Calculated properties

Within r²SCAN+rVV10, the band of the N-C stretch of CH2 bonded to C and N (mixed with the N-C stretch of CH3 bonded to N; 2 modes per cell) at the reacting site after the step N-H* + Hf(NEtMe)4 → N-Hf(NEtMe)3* + HNEtMe on NH2-terminated α-cristobalite SiO2(101) (4.9 NH2/nm²) (1.6 nm² cell) (remark: one of several forms of this termination; the product may have lower forms) is found to have an average length of the bonds undergoing the stretching vibration of 1.453 angstrom, a Cartesian interatomic force constant along the bond of 18.6 eV/Å² and a share of the assigned vibration in the band of 42 %.